3C-SiC, substitutional Ni impurity at the C site (Ni_C), electrically neutral / r2SCAN + T-matrix (remark: not checked against measurements) / lowest frequency of resonant phonon scattering, identified from phase shifts, sharp or broad 3.4 THz